crystal  space group  method  remark  result
Cl6 Pb1 Rb1 Sb1  P312  DFT-PBEsol  -  direction-averaged hole mass mh (harmonic mean) 3.270 m₀; Hill shear modulus 3.89 GPa; aggregate Young's modulus Y (VRH) 10.51 GPa; single-crystal elastic constant C11 23.28 GPa; single-crystal elastic constant C12 16.24 GPa
ordered Sr₂MgSb₁.₅As₀.₅  Cm  DFT-PBEsol  -  direction-averaged hole mass mh (harmonic mean) 0.327 m₀; Hill shear modulus 21.48 GPa; aggregate Young's modulus Y (VRH) 53.89 GPa; maximum zone-centre vibrational frequency of the computational cell 259.4 cm⁻¹; ΔE_mix vs. Cmc21 Sr₂MgSb₂ and Cmc21 Sr₂MgAs₂ 3.153 meV atom⁻¹; ν (Hill average) 0.254
ordered In₀.₇₅Ga₀.₂₅BiS  P1  HSE06+D3(BJ)  -  direction-averaged hole mass mh (harmonic mean) 0.234 m₀; ΔE_mix vs. C2/m InBiS and C2/m GaBiS 1.615 meV atom⁻¹
Ba2 Bi2 O2 Se3  C2/m  DFT-r2SCAN  doubtful  direction-averaged hole mass mh (harmonic mean) 0.638 m₀
ordered InP₀.₅As₀.₂₅Sb₀.₂₅  I4̄2m  rMGGAC  -  direction-averaged hole mass mh (harmonic mean) 0.208 m₀
Ge2 Hf1 O8 Pb1  Pmmm  DFT-r2SCAN  -  direction-averaged hole mass mh (harmonic mean) 1.622 m₀
ordered CdS₀.₇₅Te₀.₂₅  Cm  PBEsol+D3(BJ)  -  direction-averaged hole mass mh (harmonic mean) 0.233 m₀
Ge1 Li2 Pb1 Se1 Te3  Cm  rVV10  -  direction-averaged hole mass mh (harmonic mean) 0.499 m₀
ordered K₀.₇₅Rb₀.₂₅I  Cmmm  DFT-r2SCAN  -  direction-averaged hole mass mh (harmonic mean) 1.133 m₀
Ag1 Cd1 Cs1 O2  C2/m  DFT-r2SCAN  doubtful  direction-averaged hole mass mh (harmonic mean) 1.556 m₀
rubidium aluminate  I4̄2d  DFT-r2SCAN  -  direction-averaged hole mass mh (harmonic mean) 1.825 m₀
Ba2SnO4  Pbam  r²SCAN+rVV10  -  direction-averaged hole mass mh (harmonic mean) 1.676 m₀
ordered MgAl₀.₇₅Ga₀.₂₅AsO  P1  DFT-r2SCAN  -  direction-averaged hole mass mh (harmonic mean) 1.097 m₀; maximum zone-centre vibrational frequency of the computational cell 607.4 cm⁻¹; ΔE_mix vs. Pca21 MgGaAsO and Pca21 MgAlAsO 0.567 meV atom⁻¹
As1 O3 Y1  R3m  DFT-r2SCAN  -  direction-averaged hole mass mh (harmonic mean) 2.955 m₀; maximum zone-centre vibrational frequency of the computational cell 776.6 cm⁻¹
InGa2AlSb4  Amm2  DFT-r2SCAN  -  direction-averaged hole mass mh (harmonic mean) 0.079 m₀; maximum zone-centre vibrational frequency of the computational cell 313.0 cm⁻¹; ΔE_mix vs. Amm2 In₃AlSb₄ and Amm2 Ga₃AlSb₄ 13.09 meV atom⁻¹
Bi2 O6 Zn1 Zr1  R3  r²SCAN+D3(BJ)-ATM  -  direction-averaged hole mass mh (harmonic mean) 1.540 m₀
Au3PSe4  Pmn21  vdW-DF3-opt1  doubtful: the gap is so narrow that the bands may be inverted  direction-averaged hole mass mh (harmonic mean) 0.598 m₀
Hg2 S3 Se1 Si1  P1  LMBJ  -  direction-averaged hole mass mh (harmonic mean) 0.912 m₀
Ba1 Ca1 Nb1 O6 Sc1  F4̄3m  DFT-r2SCAN  doubtful  direction-averaged hole mass mh (harmonic mean) 1.329 m₀
Cs1 I3 Pd1  C2/m  DFT-r2SCAN  -  direction-averaged hole mass mh (harmonic mean) 1.627 m₀
Ba2 H5 Ir1  I4mm  DFT-r2SCAN  doubtful: two programs disagree under PBEsol  direction-averaged hole mass mh (harmonic mean) 2.950 m₀
ordered Hg₀.₁₂₅Zn₀.₈₇₅S₀.₈₇₅Se₀.₁₂₅  P3m1  rMS-RPBEl  -  direction-averaged hole mass mh (harmonic mean) 0.383 m₀
Ag1 K1 Te1  P6₃/mmc  MVS  -  direction-averaged hole mass mh (harmonic mean) 0.275 m₀
half-Heusler VCoSn  F-43m  DFT-r2SCAN  -  direction-averaged hole mass mh (harmonic mean) 1.469 m₀; Hill shear modulus 63.66 GPa; aggregate Young's modulus Y (VRH) 169.0 GPa; single-crystal elastic constant C11 284.6 GPa; single-crystal elastic constant C12 102.4 GPa
Ba1 O9 Sr2 Tl4  R32  DFT-PBEsol  doubtful: the gap is so narrow that the bands may be inverted  direction-averaged hole mass mh (harmonic mean) 1.460 m₀
As2 H2 O6 Zr1  P3̄  DFT (LDA)  -  direction-averaged hole mass mh (harmonic mean) 0.963 m₀; Hill shear modulus 28.99 GPa; aggregate Young's modulus Y (VRH) 68.18 GPa; single-crystal elastic constant C11 97.87 GPa; single-crystal elastic constant C12 -6.59 GPa; single-crystal elastic constant C13 27.23 GPa
O6 Pb1 Sr2 Zr1  Pm  DFT (LDA)  -  direction-averaged hole mass mh (harmonic mean) 2.585 m₀
Cs3 F2 H1  P3̄m1  DFT (LDA)  doubtful  direction-averaged hole mass mh (harmonic mean) 7.301 m₀
Al1 N3 Sc1 Y1  P3m1  DFT-PBEsol  doubtful: the gap is so narrow that the bands may be inverted  direction-averaged hole mass mh (harmonic mean) 0.423 m₀
Ca1 In2 O6 Sn1  R3  MS-PBEl  doubtful  direction-averaged hole mass mh (harmonic mean) 3.088 m₀
La1 Mg2 O6 Ta1  C2/m  DFT-r2SCAN  doubtful  direction-averaged hole mass mh (harmonic mean) 1.686 m₀
O8 S1 Sb6  R3̄  DFT-PBEsol  -  direction-averaged hole mass mh (harmonic mean) 1.032 m₀; Hill shear modulus 24.33 GPa; aggregate Young's modulus Y (VRH) 58.49 GPa; single-crystal elastic constant C11 89.21 GPa; single-crystal elastic constant C12 12.54 GPa; single-crystal elastic constant C13 11.52 GPa